LAK on r²SCAN geometries run on Se-doped AlAs (F-43m, 6.8×10²⁰ cm⁻³, 3.12% of As sites substituted), regularly spaced neutral dopants, constrained to the pristine r2SCAN cell, no SO coupling (remark: not checked against measurements) finished: doping-induced valence band edge shift (aligned at the host cores) = -0.060 eV, band-unfolding weight of the VBM state = 98 %, Se contribution to the valence band maximum = 1.1 %, EC(doped) − EC(undoped) with the host cores aligned = -0.041 eV, conduction-band-edge spectral weight after doping = 98 %, Se share of the CB edge = 2.8 %
HSE06 on r²SCAN geometries run on Si3Ge (P-4m2) with B on 1.04% of the Si sites (3.8×10²⁰ cm⁻³), ordered alloy, periodic array of neutral dopants, site beside 4 Si, at the undoped r2SCAN lattice, site symmetry -42m, no spin-orbit coupling (remark: not checked against measurements; another form is close in energy, and other methods may prefer it) finished: doping-induced valence band edge shift (aligned at the host cores) = 0.066 eV, band-unfolding weight of the VBM state = 99 %, B contribution to the valence band maximum = 1.1 %, EC(doped) − EC(undoped) with the host cores aligned = 0.015 eV, conduction-band-edge spectral weight after doping = 100 %, B share of the CB edge = 0.0 %
HSE06 on r²SCAN geometries run on S-doped SiGe (F-43m, 7.3×10²⁰ cm⁻³, 3.12% of Si sites substituted), periodically doped ordered alloy, neutral dopants in the -43m-symmetric configuration, cell held at the pristine r2SCAN size and shape, no spin-orbit interaction (remark: not checked against measurements; another form is close in energy, and other methods may prefer it; its carriers are neither clearly free nor bound) finished: doping-induced valence band edge shift (aligned at the host cores) = -0.101 eV, band-unfolding weight of the VBM state = 96 %, S contribution to the valence band maximum = 1.7 %
HSE06 on r²SCAN geometries run on hexagonal AlN (P63mc) with C substituting for 2.78% of the Al atoms (1.3×10²¹ cm⁻³), periodic array of neutral dopants, undoped r2SCAN lattice, site symmetry m, no SOC (remark: not checked against measurements) finished: doping-induced valence band edge shift (aligned at the host cores) = 0.026 eV, band-unfolding weight of the VBM state = 84 %, C contribution to the valence band maximum = 0.1 %, Ev(minority spin) − Ev(majority spin) = 0.004 eV
r²SCAN on r²SCAN+rVV10 geometries run on 2H-MoTe2 (P63/mmc) with S on 2.08% of the Te sites (5.4×10²⁰ cm⁻³), bulk layered crystal, periodic array of neutral dopants, at the undoped r2SCAN+rVV10 lattice, no spin-orbit coupling (remark: not checked against measurements) finished: doping-induced valence band edge shift (aligned at the host cores) = 0.020 eV, band-unfolding weight of the VBM state = 98 %, S contribution to the valence band maximum = 1.0 %, EC(doped) − EC(undoped) with the host cores aligned = 0.011 eV, conduction-band-edge spectral weight after doping = 96 %, S share of the CB edge = 0.4 %
HSE06 on r²SCAN geometries run on InSb (F-43m) with C on 6.25% of the Sb sites (9.0×10²⁰ cm⁻³), periodic array of neutral dopants, at the undoped r2SCAN+rVV10 lattice, no spin-orbit coupling (remark: not checked against measurements; the doped cell's gap is inverted) finished: doping-induced valence band edge shift (aligned at the host cores) = 0.048 eV, band-unfolding weight of the VBM state = 93 %, C contribution to the valence band maximum = 2.3 %, EC(doped) − EC(undoped) with the host cores aligned = -0.322 eV, conduction-band-edge spectral weight after doping = 89 %, C share of the CB edge = 4.1 %
TASK on r²SCAN geometries run on P-doped ZnTe (F-43m, 5.6×10²⁰ cm⁻³, 3.12% of Te sites substituted), periodically repeated neutral impurity, at the pure host's r2SCAN+rVV10 lattice constants, SOC not included (remark: not checked against measurements) finished: doping-induced valence band edge shift (aligned at the host cores) = 0.038 eV, band-unfolding weight of the VBM state = 98 %, P contribution to the valence band maximum = 3.0 %, EC(doped) − EC(undoped) with the host cores aligned = -0.006 eV, conduction-band-edge spectral weight after doping = 98 %, P share of the CB edge = 2.0 %
TASK on r²SCAN geometries run on Sb-substituted cubic SrTiO3 (Pm-3m) ([Sb] = 2.1×10²¹ cm⁻³, 12.5% of Ti sites), regularly spaced neutral dopants, constrained to the pristine r2SCAN cell, no SO coupling (remark: not checked against measurements; forms that distort the whole host were lower) finished: doping-induced valence band edge shift (aligned at the host cores) = -0.216 eV, band-unfolding weight of the VBM state = 99 %, Sb contribution to the valence band maximum = 0.0 %, EC(doped) − EC(undoped) with the host cores aligned = 0.205 eV, conduction-band-edge spectral weight after doping = 70 %, Sb share of the CB edge = 0.1 %
TASK on r²SCAN geometries run on Ge (Fd-3m) substitutionally doped with 1.4×10²¹ cm⁻³ Cd (3.12 at.%), neutral dopants on a regular lattice, r2SCAN cell of the dopant-free crystal, SOC off, L valley used for the CBM (remark: not checked against measurements) finished: doping-induced valence band edge shift (aligned at the host cores) = 0.469 eV, band-unfolding weight of the VBM state = 79 %, Cd contribution to the valence band maximum = 7.9 %, EC(doped) − EC(undoped) with the host cores aligned = 0.157 eV, conduction-band-edge spectral weight after doping = 85 %, Cd share of the CB edge = 0.8 %
LAK on r²SCAN geometries run on Cd-substituted AlSb (F-43m, Al-site dopant fraction 6.25%, dopant concentration 1.1×10²¹ cm⁻³), periodically repeated neutral impurity, at the pure host's r2SCAN+rVV10 lattice constants, SOC not included (remark: not checked against measurements) finished: doping-induced valence band edge shift (aligned at the host cores) = 0.186 eV, band-unfolding weight of the VBM state = 89 %, Cd contribution to the valence band maximum = 3.9 %, EC(doped) − EC(undoped) with the host cores aligned = 0.094 eV, conduction-band-edge spectral weight after doping = 98 %, Cd share of the CB edge = 2.2 %
r2SCAN meta-GGA run on InSb (F-43m) with Tl on 3.12% of the In sites (4.5×10²⁰ cm⁻³), periodic array of neutral dopants, at the undoped r2SCAN+rVV10 lattice, no spin-orbit coupling (remark: not checked against measurements) finished: doping-induced valence band edge shift (aligned at the host cores) = 0.012 eV, band-unfolding weight of the VBM state = 100 %, Tl contribution to the valence band maximum = 0.7 %, EC(doped) − EC(undoped) with the host cores aligned = -0.045 eV, conduction-band-edge spectral weight after doping = 98 %, Tl share of the CB edge = 2.5 %
TASK on r²SCAN+rVV10 geometries run on 2H-MoTe2 (P63/mmc) with Br on 1% of the Te sites (2.6×10²⁰ cm⁻³), bulk layered crystal, periodic array of neutral dopants, at the undoped r2SCAN+rVV10 lattice, site symmetry m, no spin-orbit coupling (remark: not checked against measurements; another form is close in energy, and other methods may prefer it) finished: doping-induced valence band edge shift (aligned at the host cores) = -0.009 eV, band-unfolding weight of the VBM state = 99 %, Br contribution to the valence band maximum = 0.1 %, Ev(minority spin) − Ev(majority spin) = 0.013 eV, EC(doped) − EC(undoped) with the host cores aligned = -0.006 eV, conduction-band-edge spectral weight after doping = 91 %
TASK on r²SCAN geometries run on Zn2SnO4 (P4122) with W replacing 25% of the Sn atoms, i.e. 3.1×10²¹ W atoms per cm³, regularly spaced neutral dopants, constrained to the pristine r2SCAN cell, no SO coupling (remark: not checked against measurements) finished: doping-induced valence band edge shift (aligned at the host cores) = -0.028 eV, band-unfolding weight of the VBM state = 96 %, W contribution to the valence band maximum = 0.4 %, Ev(minority spin) − Ev(majority spin) = 0.014 eV, EC(doped) − EC(undoped) with the host cores aligned = 0.268 eV, conduction-band-edge spectral weight after doping = 83 %
TASK on r²SCAN geometries run on cubic SrTiO3 (Pm-3m) with Ce on 6.25% of the Ti sites (1.0×10²¹ cm⁻³), periodic array of neutral dopants, at the undoped r2SCAN lattice, no spin-orbit coupling (remark: not checked against measurements; forms that distort the whole host were lower) finished: doping-induced valence band edge shift (aligned at the host cores) = -0.030 eV, band-unfolding weight of the VBM state = 99 %, Ce contribution to the valence band maximum = 0.0 %, EC(doped) − EC(undoped) with the host cores aligned = 0.067 eV, conduction-band-edge spectral weight after doping = 74 %, Ce share of the CB edge = 0.1 %
TASK on r²SCAN geometries run on α-Ga2O3 (R-3c) with Ti on 3.12% of the Ga sites (1.3×10²¹ cm⁻³), periodic array of neutral dopants, at the undoped r2SCAN lattice, site symmetry 1, no spin-orbit coupling (remark: not checked against measurements; another form is close in energy, and other methods may prefer it) finished: doping-induced valence band edge shift (aligned at the host cores) = -0.015 eV, band-unfolding weight of the VBM state = 97 %, Ti contribution to the valence band maximum = 0.2 %, Ev(minority spin) − Ev(majority spin) = -0.001 eV, EC(doped) − EC(undoped) with the host cores aligned = 0.104 eV, conduction-band-edge spectral weight after doping = 97 %
LAK on r²SCAN geometries run on Pmc21 MgZnO2 doped with 1.3×10^21 cm^-3 F on O sites (3.12% substitution), ordered alloy, periodic array of neutral dopants, site beside 2 Mg and 2 Zn, at the undoped r2SCAN lattice, site symmetry m, no spin-orbit coupling (remark: not checked against measurements; another form is close in energy, and other methods may prefer it) finished: doping-induced valence band edge shift (aligned at the host cores) = -0.039 eV, band-unfolding weight of the VBM state = 90 %, F contribution to the valence band maximum = 0.0 %, EC(doped) − EC(undoped) with the host cores aligned = -0.121 eV, conduction-band-edge spectral weight after doping = 98 %, F share of the CB edge = 1.1 %
r2SCAN meta-GGA run on B-doped InP (F-43m, 6.1×10²⁰ cm⁻³, 3.12% of In sites substituted), periodically repeated neutral impurity, at the pure host's r2SCAN+rVV10 lattice constants, SOC not included (remark: not checked against measurements) finished: doping-induced valence band edge shift (aligned at the host cores) = -0.002 eV, band-unfolding weight of the VBM state = 95 %, B contribution to the valence band maximum = 0.3 %, EC(doped) − EC(undoped) with the host cores aligned = -0.162 eV, conduction-band-edge spectral weight after doping = 87 %, B share of the CB edge = 2.7 %
LAK on r²SCAN geometries run on α-Ga2O3 (R-3c) containing 1.3×10²¹ cm⁻³ substitutional In on Ga sites (3.12% site fraction), regularly spaced neutral dopants, constrained to the pristine r2SCAN cell, no SO coupling (remark: not checked against measurements) finished: doping-induced valence band edge shift (aligned at the host cores) = -0.003 eV, band-unfolding weight of the VBM state = 98 %, In contribution to the valence band maximum = 1.9 %, EC(doped) − EC(undoped) with the host cores aligned = 0.009 eV, conduction-band-edge spectral weight after doping = 100 %, In share of the CB edge = 2.8 %
LAK on r²SCAN geometries run on InGaZnO4 (R3m) with Sb on 4% of the In sites (4.9×10²⁰ cm⁻³), crystal with Ga and Zn in separate layers, periodic array of neutral dopants, at the undoped r2SCAN lattice, no spin-orbit coupling (remark: not checked against measurements) finished: doping-induced valence band edge shift (aligned at the host cores) = -0.004 eV, band-unfolding weight of the VBM state = 100 %, Sb contribution to the valence band maximum = 0.0 %
TASK on r²SCAN geometries run on Ca-substituted GaAs (F-43m, Ga-site dopant fraction 6.25%, dopant concentration 1.4×10²¹ cm⁻³), regularly spaced neutral dopants, constrained to the pristine r2SCAN cell, no SO coupling (remark: not checked against measurements) finished: doping-induced valence band edge shift (aligned at the host cores) = 0.095 eV, band-unfolding weight of the VBM state = 88 %, Ca contribution to the valence band maximum = 4.0 %, EC(doped) − EC(undoped) with the host cores aligned = 0.142 eV, conduction-band-edge spectral weight after doping = 83 %, Ca share of the CB edge = 0.0 %
r2SCAN meta-GGA run on hexagonal ZnO (P63mc) with Ge substituting for 2.78% of the Zn atoms (1.2×10²¹ cm⁻³), neutral dopants in a periodic supercell, lattice constants fixed at the undoped r2SCAN values, 3m site symmetry, without SOC (remark: not checked against measurements; another form is close in energy, and other methods may prefer it) finished: doping-induced valence band edge shift (aligned at the host cores) = -0.019 eV, band-unfolding weight of the VBM state = 86 %, Ge contribution to the valence band maximum = 0.0 %, EC(doped) − EC(undoped) with the host cores aligned = -0.208 eV, conduction-band-edge spectral weight after doping = 95 %, Ge share of the CB edge = 3.7 %
TASK on r²SCAN geometries run on cubic SrTiO3 (Pm-3m) doped with H on 1.23% of the O sites (6.2×10²⁰ cm⁻³), regularly spaced neutral dopants, constrained to the pristine r2SCAN cell, no SO coupling (remark: not checked against measurements) finished: doping-induced valence band edge shift (aligned at the host cores) = -0.048 eV, band-unfolding weight of the VBM state = 96 %, H contribution to the valence band maximum = 0.0 %, EC(doped) − EC(undoped) with the host cores aligned = 0.053 eV, conduction-band-edge spectral weight after doping = 99 %, H share of the CB edge = 0.0 %
HSE06 on r²SCAN+rVV10 geometries run on γ-InSe (R3m) with 3.12 % of the Se atoms substituted by P, i.e. 5.3×10²⁰ P per cm³, bulk, neutral dopants in a periodic supercell, site with 3 In neighbors below the layer midplane (along z), pristine r2SCAN+rVV10 lattice constants, 3m site symmetry, SOC neglected (remark: not checked against measurements; another form is close in energy, and other methods may prefer it) finished: doping-induced valence band edge shift (aligned at the host cores) = 0.192 eV, band-unfolding weight of the VBM state = 89 %, P contribution to the valence band maximum = 9.1 %, EC(doped) − EC(undoped) with the host cores aligned = 0.056 eV, conduction-band-edge spectral weight after doping = 99 %, P share of the CB edge = 1.2 %
LAK on r²SCAN geometries run on BP (F-43m) with Si on 3.12% of the P sites (1.3×10²¹ cm⁻³), periodic array of neutral dopants, at the undoped r2SCAN lattice, no spin-orbit coupling (remark: not checked against measurements) finished: doping-induced valence band edge shift (aligned at the host cores) = 0.172 eV, band-unfolding weight of the VBM state = 95 %, Si contribution to the valence band maximum = 3.7 %, EC(doped) − EC(undoped) with the host cores aligned = 0.074 eV, conduction-band-edge spectral weight after doping = 99 %, Si share of the CB edge = 0.8 %
TASK on r²SCAN geometries run on InN (space group P63mc) with 2.78% C occupancy of the In sites (8.9×10²⁰ C atoms per cm³), periodic array of neutral dopants, undoped r2SCAN lattice, site symmetry m, no SOC (remark: not checked against measurements) finished: doping-induced valence band edge shift (aligned at the host cores) = -0.034 eV, band-unfolding weight of the VBM state = 73 %, C contribution to the valence band maximum = 0.1 %
TASK on r²SCAN geometries run on C-substituted AlSb (F-43m, Al-site dopant fraction 6.25%, dopant concentration 1.1×10²¹ cm⁻³), periodically repeated neutral impurity, at the pure host's r2SCAN+rVV10 lattice constants, SOC not included (remark: not checked against measurements) finished: doping-induced valence band edge shift (aligned at the host cores) = 0.037 eV, band-unfolding weight of the VBM state = 95 %, C contribution to the valence band maximum = 1.2 %, Ev(minority spin) − Ev(majority spin) = 0.032 eV, EC(doped) − EC(undoped) with the host cores aligned = -0.045 eV, conduction-band-edge spectral weight after doping = 74 %
LAK on r²SCAN geometries run on AlAs (F-43m) with O on 1.56% of the As sites (3.4×10²⁰ cm⁻³), periodic array of neutral dopants, at the undoped r2SCAN lattice, site symmetry 3m, no spin-orbit coupling (remark: not checked against measurements) finished: doping-induced valence band edge shift (aligned at the host cores) = -0.009 eV, band-unfolding weight of the VBM state = 94 %, O contribution to the valence band maximum = 0.2 %, Ev(minority spin) − Ev(majority spin) = 0.005 eV, EC(doped) − EC(undoped) with the host cores aligned = 0.029 eV, conduction-band-edge spectral weight after doping = 92 %
TASK on r²SCAN geometries run on Y-doped GaAs (F-43m, 6.9×10²⁰ cm⁻³, 3.12% of Ga sites substituted), regularly spaced neutral dopants, constrained to the pristine r2SCAN cell, no SO coupling (remark: not checked against measurements) finished: doping-induced valence band edge shift (aligned at the host cores) = -0.055 eV, band-unfolding weight of the VBM state = 98 %, Y contribution to the valence band maximum = 3.1 %, EC(doped) − EC(undoped) with the host cores aligned = 0.012 eV, conduction-band-edge spectral weight after doping = 89 %, Y share of the CB edge = 0.1 %
HSE06 on r²SCAN geometries run on GaAs (F-43m) with Pb on 6.25% of the Ga sites (1.4×10²¹ cm⁻³), periodic array of neutral dopants, at the undoped r2SCAN lattice, no spin-orbit coupling (remark: not checked against measurements; its carriers are neither clearly free nor bound) finished: doping-induced valence band edge shift (aligned at the host cores) = 0.001 eV, band-unfolding weight of the VBM state = 96 %, Pb contribution to the valence band maximum = 2.4 %
r2SCAN meta-GGA run on MgZnO2 (Pmc21) with H on 6.25% of the O sites (2.6×10²¹ cm⁻³), ordered alloy, periodic array of neutral dopants, site beside 2 Mg and 2 Zn, at the undoped r2SCAN lattice, site symmetry m, no spin-orbit coupling (remark: not checked against measurements; another form is close in energy, and other methods may prefer it) finished: doping-induced valence band edge shift (aligned at the host cores) = -0.144 eV, band-unfolding weight of the VBM state = 80 %, H contribution to the valence band maximum = 0.0 %, EC(doped) − EC(undoped) with the host cores aligned = 0.379 eV, conduction-band-edge spectral weight after doping = 90 %, H share of the CB edge = 5.8 %
LAK on r²SCAN geometries run on Zn2SnO4 (P4122) with Sb replacing 12.5% of the Sn atoms, i.e. 1.5×10²¹ Sb atoms per cm³, regularly spaced neutral dopants, constrained to the pristine r2SCAN cell, no SO coupling (remark: not checked against measurements) finished: doping-induced valence band edge shift (aligned at the host cores) = -0.059 eV, band-unfolding weight of the VBM state = 99 %, Sb contribution to the valence band maximum = 0.1 %, EC(doped) − EC(undoped) with the host cores aligned = -0.156 eV, conduction-band-edge spectral weight after doping = 98 %, Sb share of the CB edge = 6.0 %
TASK on r²SCAN geometries run on 3C-SiC:O (F-43m, 1.56% of Si sites, [O] = 7.6×10²⁰ cm⁻³), neutral dopant superlattice, r2SCAN cell parameters of the undoped host, mm2 (C2v) symmetry at the dopant, SOC excluded (remark: not checked against measurements) finished: doping-induced valence band edge shift (aligned at the host cores) = 0.022 eV, band-unfolding weight of the VBM state = 88 %, O contribution to the valence band maximum = 3.6 %, Ev(minority spin) − Ev(majority spin) = 0.037 eV, EC(doped) − EC(undoped) with the host cores aligned = 0.099 eV, conduction-band-edge spectral weight after doping = 95 %